Calculated properties

lanthanum silver nitride (La3AgN) in Cmcm, No. 63, neutral nitrogen vacancy by r²SCAN -> change of the net moment by a vacancy 0.36 μB
Ni2In-type Zr2Al, (10-10) slab by r²SCAN -> work function 3.52 eV
chalcopyrite CuGaSe2 by r²SCAN -> shear modulus 32 GPa, Young's modulus 84 GPa
AgCuCdSiTe4 in I-4, (001) surface by r2SCAN+rVV10 -> surface energy 0.53 J/m²